intermediate of the gas-phase ligand exchange Rh(CH2CHCHCH2)Cp + AlCl3 → Rh(CH2CHCHCH2)Cl + AlCpCl2, singlet state, after bond formation but before bond cleavage; ωB97X-D3(BJ); Al-C internuclear distance for the bond formed in going from reactants to products 2.04 Å; Al–C Mayer BO (bond made in the reaction) 0.90
gas-phase protolysis Al(CH3CH(CH3)O)(CH3)2 + HCOOH → Al(CH3CH(CH3)O)(HCOO)(CH3) + CH4; ωB97X-D3(BJ); length of the first reactant's aluminum–carbon bond undergoing reaction 1.95 Å; Mayer bond order of the reacting Al-C bond in the first reactant 1.08; net charge on the Al atom in reactant 1 by Hirshfeld partitioning 0.61 e; length of the reacting H–O bond in the second reactant 0.97 Å; MBO of the reacting H–O bond in reactant 2 0.95
Cu (Fm3̄m), Al_Cu-C_i pair, 108 atoms in the defect-free supercell; DFT-r2SCAN; Al–C separation in the most stable configuration found 4.04 Å
gaseous AlMe3(OMe2); PBE0-D3(BJ); Al-C bond length (central atom to ligand) 1.976 Å; Al-O bond length (central atom to ligand) 2.023 Å; q_IAO of the central Al 1.09 e; q(Al) of the central atom from Bader analysis 2.36 e
gas-phase reaction Al(CH3CH(CH3)O)(CH3)2 + cyclo[OSiH2OSiH2OSiH2] → Al(OSiH2OSiH2OSiH2CH3)(CH3CH(CH3)O)(CH3), second reactant: a molecular model of a siloxane ring of three Si; surface modeled: silica; ωB97X-D3(BJ) (remark: the new group bends back onto the metal, which a surface may not allow); r(Al···C) in the product (cleaved bond) 3.97 Å; Mayer bond order of the broken Al-C bond in the product 0.00; d(Al–O) of the new bond in the product 1.73 Å; Al–O Mayer bond order in the product (new bond) 1.00; d(Si–C) of the new bond in the product 1.85 Å; Si–C Mayer bond order in the product (new bond) 1.17
gas-phase ligand exchange Ir(MeCp)(cod) + Al(CH3)3 → Ir(CH3)(cod) + Al(MeCp)(CH3)2, cod: 1,5-cyclooctadiene; ωB97X-D3(BJ); length of the newly formed Al–C bond in the second product 2.25 Å; Mayer bond order of the new Al-C bond in the second product 1.84; charge on the aluminum centre in the second product by Hirshfeld partitioning 0.49 e
gaseous Al(iPr)2⁻, singlet, anion of: diisopropylaluminium; ωB97X-D3(BJ); Al–C distance (center to ligand) 2.076 Å; θ_C-Al-C 97 °
AlH(CH₃)₂ + Si₂H₆ → AlH(SiH₃)(CH₃) + SiH₃CH₃ silylation transition state in the gas phase, on the singlet surface; ωB97X-D3(BJ); breaking aluminum–carbon bond distance 2.11 Å; Mayer bond index of the breaking Al···C bond 0.55; length of the Si-Si bond being cleaved 2.64 Å; MBO(Si–Si) for the bond being broken 0.54; Al-Si distance (forming bond) 2.50 Å; Mayer bond order of the forming Al-Si bond 0.48